VHfTi₂N₄ (R3m), biaxial ε∥ = -1.5%, (0001) plane / r2SCAN / perpendicular strain ε⊥ along the (0001) normal 1.154 %
Pb₄Ni₃Pt₂ (P3m1), biaxial ε∥ = -1.5%, (0001) plane / r2SCAN / perpendicular strain ε⊥ along the (0001) normal 1.115 %
Bi₂Rb₃Cs₃ (P3m1), biaxial ε∥ = +0.8%, (0001) plane / HSE06 / perpendicular strain ε⊥ along the (0001) normal -0.303 %
Gd2CN2O2 (P-3m1), -0.8% biaxial strain in the (0001) plane / PBEsol / perpendicular strain ε⊥ along the (0001) normal 0.625 %
TaTlCsCl₆ (P3m1), biaxial ε∥ = +3%, (0001) plane / r2SCAN / perpendicular strain ε⊥ along the (0001) normal -1.281 %
Ni₇Mo (P6̄m2), biaxial ε∥ = +1%, (0001) plane / r2SCAN / perpendicular strain ε⊥ along the (0001) normal -0.733 %
BiBa₂SbO₆ (R3̄), biaxial ε∥ = +0.5%, (0001) plane / HSE06 / perpendicular strain ε⊥ along the (0001) normal -0.421 %
C40 tantalum disilicide, biaxial ε∥ = -1.5%, (0001) plane / r2SCAN / perpendicular strain ε⊥ along the (0001) normal 0.545 %